Calculations on Li3AgI4 (space group Amm2) with r2SCAN+SOC (remark: doubtful: it includes the strain energy of another functional's geometry) yield a ΔEf of -1.22 eV atom⁻¹.

Calculations on ordered Sn0.125Ge0.8125Si0.0625 (space group P3m1) with r2SCAN+rVV10 (remark: doubtful: it includes the strain energy of another functional's geometry) yield a ΔEf of 0.05 eV atom⁻¹.

Calculations on TiZr2SSe5 (space group P3m1) with r2SCAN+rVV10 yield a ΔEf of -1.52 eV atom⁻¹.

Calculations on TaNi5 (space group F-43m) with SOGGA yield a ΔEf of -0.25 eV atom⁻¹.

Calculations on BaMgAg5P2 (space group P4/mmm) with DFT (PBEsol) yield a ΔEf of -0.33 eV atom⁻¹.

Calculations on NiGe (nickel germanide) (space group I4/mmm) with MACE-MPA-0 (machine-learned potential) yield a ΔEf of -0.18 eV atom⁻¹.

With LAK, we obtain for Hf3Cu (space group Pm-3m) (remark: doubtful: it includes the strain energy of another functional's geometry) a ΔEf of 0.21 eV atom⁻¹.

Calculations on CaScAg2Ge2 (space group P-3m1) with MACE-MPA-0 (machine-learned potential) yield a ΔEf of -0.48 eV atom⁻¹.

Calculations on Fe6InGe (space group P4/mmm) with DFT (r2SCAN) yield a ΔEf of 0.04 eV atom⁻¹.

With DFT-LDA, we obtain for K2CdGe (space group Cmcm) a ΔEf of -0.20 eV atom⁻¹.

With optB88-vdW, we obtain for Sr2N (strontium subnitride) (space group R-3m) (remark: doubtful: it includes the strain energy of another functional's geometry) a ΔEf of -0.74 eV atom⁻¹.

Calculations on Ti2W3O12 (space group Pbcn) with DFT (PBEsol) yield a ΔEf of -2.41 eV atom⁻¹.

With DFT (r2SCAN), we obtain for NiIn5 (space group P4/mmm) a ΔEf of 0.00 eV atom⁻¹.

Calculations on Al5PtCo2 (space group I4/mmm) with rev-vdW-DF2 yield a ΔEf of -0.55 eV atom⁻¹.

With DFT (r2SCAN), we obtain for In4Se5S3 (space group Cm) (Cm order with 44% unlike pairs) (remark: doubtful: it includes the strain energy of another functional's geometry) a ΔEf of -0.52 eV atom⁻¹.

With hybrid DFT (HSE06), we obtain for NiSeO4 (nickel selenate) (space group Cmcm) (remark: not the ground state) a ΔEf of -0.95 eV atom⁻¹.

Calculations on Li8Ag (space group I4/mmm) with DFT-LDA (remark: doubtful: it includes the strain energy of another functional's geometry) yield a ΔEf of -0.06 eV atom⁻¹.

Calculations on AsSb (space group C2/m) with vdW-DF3-opt1 (remark: doubtful: it includes the strain energy of another functional's geometry) yield a ΔEf of 0.01 eV atom⁻¹.

With PET-OMat-S (machine-learned potential), we obtain for PdPtIn3 (space group P2/m) a ΔEf of -0.46 eV atom⁻¹.

With optB88-vdW, we obtain for YPd6Sb (space group P4/mmm) (remark: doubtful: it includes the strain energy of another functional's geometry) a ΔEf of -0.60 eV atom⁻¹.

With DFT (PBEsol), we obtain for MgHg5S2Te4 (space group P3m1) a ΔEf of -0.23 eV atom⁻¹.

Calculations on ZnLi7 (space group Fm-3m) with DFT (PBEsol) yield a ΔEf of -0.02 eV atom⁻¹.

Calculations on BaYMn2O6 (space group P4/mmm) with hybrid DFT (HSE06) (remark: doubtful: it includes the strain energy of another functional's geometry) yield a ΔEf of -2.46 eV atom⁻¹.

With vdW-DF, we obtain for CuMoO4 (copper molybdate) (space group C2/c) (remark: doubtful: it includes the strain energy of another functional's geometry) a ΔEf of -1.68 eV atom⁻¹. Measurements on CuMoO4 (P-1) find a formation enthalpy of -225 kcal/mol (298 K).

Calculations on Ta2Si (ditantalum silicide) (space group I4/mcm) with MACE-MPA-0 (machine-learned potential) yield a ΔEf of -0.57 eV atom⁻¹. As measured, it has a formation enthalpy of -126.4 kJ/mol (tetragonal).

Calculations on Ta4ReSe10 (space group Cm) with MACE-MPA-0 (machine-learned potential) (remark: doubtful: it includes the strain energy of another functional's geometry) yield a ΔEf of -0.71 eV atom⁻¹.

Calculations on Cd3Ga3Si2SbO14 (space group P321) with LAK (remark: doubtful: it includes the strain energy of another functional's geometry) yield a ΔEf of -2.20 eV atom⁻¹.

With LAK, we obtain for ordered Ti2Al0.5Ga0.5C (space group P-6m2) a ΔEf of -0.78 eV atom⁻¹.

Calculations on BaAsP2 (space group P-1) with PET-OMAD-S (machine-learned potential) yield a ΔEf of -0.66 eV atom⁻¹.

With DFT (r2SCAN), we obtain for FeCo3Ni2 (space group Amm2) a ΔEf of 0.00 eV atom⁻¹.

With MS2, we obtain for MnS6F2 (space group C2/m) (remark: doubtful: it includes the strain energy of another functional's geometry) a ΔEf of -0.59 eV atom⁻¹.

With PET-OMAD-S (machine-learned potential), we obtain for ordered CsK0.5Rb0.5Se3 (space group Cm) a ΔEf of -0.82 eV atom⁻¹.